Computed values

hydrogen interstitial (H_i) in a-In-Si-Zn-O with In:Si:Zn = 3:1:2 (145-atom cell, configuration 2, Fermi energy at the conduction band edge, ½H2 reference) was studied in HSE06 hybrid DFT (remark: a learned potential made the glass; not checked against measurements), where its ΔEf of the most stable configuration among the sites, q = +1 equals -1.03 eV and its lowest formation energy over sites at charge -1, considering only hydride configurations at -1 equals 0.39 eV.
Within HSE06 hybrid DFT, the Ge-Ta pair (GeZr–TaZr) in monoclinic zirconium oxide [P2_1/c, No. 14] (charge 0, spin 1/2, about C1 symmetry, nucleus: Ta with 7 O at 1.96 to 2.25 Å, part of the defect, 3.89 Å from the atom with the most spin) (remark: transition-metal guests' couplings missed their lab check; this charge is never the stable one; the PAW potential made test molecules' isotropic parts too large; the isotropic part lacks core polarization; in a test radical the isotropic part was over 25% off the all-electron value) is found to have an isotropic part a_iso of the ¹⁸¹Ta hyperfine tensor of -10.4 MHz.
the reaction Ru(cyclo[CCHCHCHCHCH])(chd)* → Ru(chd)* + cyclo[CCHCHCHCHCH]* on Ru(0001) precovered with 7.5 CO per nm² (1.59 nm² cell, chd: 1,3-cyclohexadiene) was studied in optB88-vdW//rev-vdW-DF2 (remark: the same calculation in rev-vdW-DF2 missed its lab check on clean surfaces' barriers; an adsorbate's ring lies on the surface, and has nearly left its metal), where its transition-state energy relative to the adsorbed reactant equals 0.63 eV.
The removal of one surface atom as NH3(g) on (0001) surface of GaN, three quarters of its topmost gallium atoms capped by NH2 and the remainder by NH3, following adsorption of 1.9 HCl per square nanometer (periodic surface cell, 1.05 nm² in area) was studied in RPBE//r2SCAN+rVV10 (remark: not checked against measurements; a rebuilt layer, which a real surface needn't reach; an upper bound; the polar slab has an unscreened field), where its E_rem, lowest value among the sites found, any ligands sourced from the surface equals 0.14 eV.
Within r2SCAN ΔSCF on r2SCAN+rVV10 geometries, a W atom (in F5W; bonded to 5 F, and to O of the surface) of the adsorbed product of the step O-H* + WF6 → O-WF5* + HF on amorphous Al2O3 with a surface OH density of 7.2 nm⁻² (surface coverage 0.90 nm⁻²) (remark: not checked against measurements; one small patch, and a learned potential made the glass; the surface is metastable, as it has a lower form; the product may have lower forms; less sure, as electrons probably drifted into a level that the hole pulls down; less sure for a transition metal in a compound) is found to have a XPS chemical shift of W 4f7/2 vs. W bonded to 6 F in WF6(g) of -3.14 eV and a final-state component ΔE_final of the W 4f7/2 shift from W bonded to 6 F in WF6 gas of -1.29 eV.
Within RPBE//rev-vdW-DF2, loss of one H atom from adsorbed CH3NCH2 to the surface, forming CH3NCH* and H*, on Al-terminated Ni2Al3(10-11) is found to have a transition-state energy relative to the adsorbed reactant of 0.65 eV and a TS energy vs. gas-phase reactant of -1.12 eV.
the gas-phase oxidative addition Cu(hfac) + SiH2Cl2 → CuH(SiHCl2)(hfac) (hfac: hexafluoroacetylacetonate) was studied in PBE0-D3(BJ) on a saddle from the learned potential OrbMol-v2 (remark: not checked against measurements; DFT didn't confirm this saddle), where its transition-state electronic energy relative to the separated reactants, triplet path, step 2 of 2 equals 182.9 kJ/mol.
Vacancy-mediated Co diffusion in ScAl [Pm-3m, No. 221] (on the Al sublattice, in a pair with one Al vacancy) was studied in PBEsol on r2SCAN geometries (remark: not checked against measurements), where its solute–vacancy binding enthalpy at 0 K (positive when the pair is bound) equals 0.16 eV.
Within GGA-PBEsol, the band of the bend of OH bonded to Si and Zn (one mode per cell) at the reacting site before the step Zn-O-H* + HfCl4 → Zn-O-HfCl3* + HCl (earlier: ZnMe2 binds at O-H and loses Me as CH4, then H2O replaces the grafted group's Me with OH, releasing CH4) on hydroxylated α-cristobalite SiO2(101) (single silanols, 4.9 OH/nm²) (computational cell 1.6 nm² in area) (remark: not checked against measurements) is found to have an IR intensity per cell from the dynamic dipole normal to the surface of 28 km/mol.
the reaction AlCpCl2* → AlCl2* + (Cp)* on Al-terminated D023-ZrAl3(110) was studied in rev-vdW-DF2 (remark: this method puts whole depositions too far uphill), where its reaction energy E_rxn, non-interacting separate adsorbates equals 0.17 eV.
SiH2SiH2(ads) → 2 SiH2(ads) on Mo3Si(110) (Si-terminated) with a preadsorbed Cl coverage of 4.4 nm⁻² (slab area 1.35 × 10⁻¹⁴ cm² per cell) was studied in harmonic transition-state theory on rev-vdW-DF2 (remark: this method missed its lab check on clean surfaces' barriers; the barrier may be too high, as the path starts above the reactants' lowest state; no saddle was found on the path), where its decadic logarithm of the forward rate coefficient in s⁻¹ at 200 °C equals 6.6, its decadic logarithm of the forward rate coefficient in s⁻¹ at 300 °C equals 7.8, its decadic logarithm of the forward rate coefficient in s⁻¹ at 400 °C equals 8.7 and its log₁₀(k_−1/s⁻¹), reverse step, per site with θ = 1 for each reacting adsorbate, T = 300 °C equals 5.0.
A C atom (bonded to 3 H and N; C-N 1.45 Å; one of 6 alike) of intact adsorbed Hf(NMe2)4 on AlN(0001) surface with three F atoms per four surface Al atoms (surface coverage 1.00 nm⁻²) was studied in r2SCAN ΔSCF on r2SCAN+rVV10 geometries (remark: its lab check passed, but had no case like this; the slab has an unscreened polarization field; partly dissociated, with a bond stretched by over 18%; the slab's own field lowers the top's lines by roughly 0.55 eV against the substrate's; a bond of the surface opens), where its C 1s binding energy (referenced to the vacuum level of the adsorbate-free surface, calibrated to one measured line) equals 291.26 eV.
the gas-phase ion-pair formation e⁻ + La(NEtMe)2(OH) → La(NEtMe)2⁺ (rearranged) + OH⁻ + e⁻ was studied in PBE0-D3(BJ)//ωB97X-D3(BJ) (remark: not checked against measurements), where its Eth (thermochemical, 0 K) equals 7.92 eV.
The C-Mg pair (CO–MgHf) in HfZrO4 (hafnium zirconate) [Pc, No. 7] (polar orthorhombic phase, Hf and Zr in alternate (001) planes, charge -1, spin 1/2, on the O site with 2 Hf and 1 Zr at a mean 2.11 Å, about C1 symmetry, nucleus: O with 2 Zr at 2.10 to 2.21 Å, 1 Mg at 2.17 Å and 1 Hf at 2.18 Å, 2.75 Å from the atom with the most spin) was studied in HSE06 hybrid DFT, where its ¹⁷O A_iso equals -21.0 MHz, its A_dip(¹⁷O) (A∥ = A_iso + 2A_dip) equals -5.84 MHz, its nuclear quadrupole coupling constant of ¹⁷O equals 1.43 MHz, its ηQ equals 0.70, its N↑ − N↓ in the atom's Voronoi cell equals 0.042 electrons and its PAW-sphere s spin population of the atom equals 0.003 electrons.
Within HSE06 on r2SCAN geometries, an In atom (bonded to 6 O at 2.10 to 2.36 Å) (the highest in coupling of 3 such) in non-crystalline In-Ga oxide of metal composition In:Ga = 3:1 (defect-free quenched configuration #8) (remark: such values missed their lab check, which had only other elements; a learned potential made the glass; the sign means little, as η is near 1) is found to have a ¹¹⁵In quadrupolar coupling constant C_Q of 152 MHz.
atomic H on the Si-terminated C49-TiSi2(021) surface (axes a < c < b, 1.2 H atoms/nm², most stable site) was studied in RPBE on rescaled rev-vdW-DF2 geometries (remark: the same calculation in rev-vdW-DF2 missed its lab check on pure metals; the real surface would probably be partly covered by its own adatoms), where its reaction energy for 1/2 H2(g) → H(ads) (negative means exothermic) equals -0.23 eV.